| compound | space group | case | functional | remark | result |
|---|---|---|---|---|---|
| (0 0 1) BiCa₂F surface | #14 | thickness t = 13.8 Å | r²SCAN | - | valence band maximum below the vacuum level 3.49 eV |
| MgZnSi2O6 | C2/c | (001) surface, 9.9 Å film | HISS | - | calculated minimum vertical band gap 5.330 eV |
| PtIn6 | P4/mmm | neutral In vacancy (site 1 of 3), 28-atom cell, Pt-rich | GGA-PBEsol | - | E_form -0.02 eV |
| (1 0 0) RuMnScSi₂ surface | #119 | thickness t = 5.8 Å | PBEsol+DMFT | - | largest lasting magnetic moment of any d shell in the paramagnetic regime 3.366 μB; largest equal-time local magnetic moment of any d shell 3.532 μB |
| (1 1 0) L10 RhV surface | - | thickness t = 3.8 Å | HISS | - | WF 4.56 eV |
| Bi₂SnLa | #123 | Snᵢ⁰ defect, 32-atom host supercell, chemical potentials taken from the elemental phases | r²SCAN | doubtful: the cell, or its vacuum, may be too small for this result | E_form 1.60 eV |
| (1 1 0) half-Heusler SnPtSc surface | - | thickness t = 4.5 Å | PET-OMat-S (machine-learned potential) | - | surface energy per unit area 1.12 J/m^2 |
| Ga₃RuMg₂ | #166 | Zn_Ga defect, on 1 of 12 sublattice sites | LDA | doubtful: it includes the strain energy of another functional's geometry | substitution energy 0.00 eV |
| Ag2ZnSiS4 | Pmn21 | (110) surface, 10.0 Å film | r²SCAN+SOC | - | electron affinity 3.38 eV |
| Al₂ScB₃N₆ | #157 | - | vdW-DF3-opt2 | - | electron effective mass 0.86 mₑ |
| Ni₂SrSi₂N | #139 | - | HSEsol | - | mean density of states in a window of roughly ±0.4 eV centred on E_F 0.254 states/eV per atom |
| ZnRb₂P₂Se₆ | #2 | - | GGA-PBEsol | - | lattice parameter a 7.347 Å; lattice parameter b 7.845 Å; c lattice constant 12.43 Å |
| GaCoZr₂ | #11 | - | HSE06 | doubtful: it includes the strain energy of another functional's geometry | enthalpy of formation -0.34 eV per atom |
| SnHfO₄ | #47 | La_Hf defect (site 2 of 2), on 1 of 4 sublattice sites | HSE06 | - | calculated E_LUMO − E_HOMO 0.000 eV |
| Al₄Ga₄PAs₇ | #146 | V_As⁰ defect (site 1 of 3), 32-atom host supercell, chemical potentials taken from the elemental phases | GGA-PBEsol | - | E_form 2.26 eV |
| W3ReSe4Te4 | Imm2 | - | rVV10 | - | lattice parameter a 3.434 Å; lattice parameter b 27.79 Å; c lattice constant 6.062 Å |